DFT results

| Crystal | Case | Theory | Remark | Result |
|---|---|---|---|---|
| interstitial O near the Si(111)/SiO$_2$ interface | bonded to 2 Si (charge 0) or 2 Si (charge -2), 0.7 Å into Si from interface 1 | TASK | one site in one model; one charge is only metastable; its rebonding leaves an atom further out short of a bond; the same calculation in HSE06 missed its lab check | 0/-1 CTL with respect to the VBM of Si 3.61 eV; 0/-2 CTL with respect to the VBM of Si 2.43 eV; -1/-2 CTL with respect to the VBM of Si 1.24 eV |
| near-interface O vacancy in HfSiO$_4$/Si(001) | in a-HfSiO$_4$, 0.8 Å from the Si(001)/HfSiO$_4$ interface (top Si face, interface 1), site bonded to 2 Si | HSE06 | one site in one model; one charge is only metastable; a nearby site is lower; a lower state of another sort isn't counted; a lower structure may be missing; this method missed its lab check | +2/+1 CTL with respect to the VBM of Si -0.02 eV; E$_{CBM}$(Si) − ε(+2/+1) 1.15 eV; E$_t$ − E$_v$ (+2/+1), a-HfSiO$_4$ 2.76 eV; trap level (+2/+1) below E$_C$ of a-HfSiO$_4$ 3.14 eV; +2/0 CTL with respect to the VBM of Si -0.31 eV; E$_{CBM}$(Si) − ε(+2/0) 1.44 eV |